Computed values

Within DFT-r2SCAN, Mo2WN3 (C2/m) (+3.6% shear strain between [100] and [010]) is found to have an average nearest-neighbor distance of 2.144 Å, a shortest center-to-vertex distance in the W coordination polyhedron of 2.132 Å and a maximum first-shell bond length around tungsten of 2.201 Å.

Ag2InSn (P-6m2) was studied in DFT-PBE, where its formation enthalpy equals 0.1 eV per atom.

Within r2SCAN+rVV10, YCd2CP (P4mm) (on the lattice of Mg2YCP) is found to have a computed energy band gap of 0.0 eV.

In experiments on Ag2Se (P212121), the formation enthalpy is -38 kJ/mol (298 K). Ag2Se (I4/mmm) was studied in DFT-PBE (remark: doubtful: it includes the strain energy of another functional's geometry), where its formation enthalpy equals 0.0 eV per atom.

As measured, WS2 (R3m) has a smallest direct gap of 2.06 eV (3R, 77 K, A exciton transition energy, exciton binding not added). Within DFT (LDA), 3R-WS2 is found to have a computed direct gap E_g,dir of 1.980 eV.

NbTaCN (P3m1) was studied in DFT-PBEsol, where its volume equals 11 A^3/atom.

Within DFT-PBEsol, ordered CdSe0.5Te0.5 (P-4m2) is found to have a volume of 31 A^3/atom.

Within DFT-PBE, YScInN3 (P3m1) is found to have a static k value of 51.